Calculated properties

Formula	Symmetry	Theory	ΔH_mix relative to SnS₂ (P63mc) and ZrS₂ (P63mc) [meV per atom]
Zr3SnS8	Cm	rev-vdW-DF2	34.20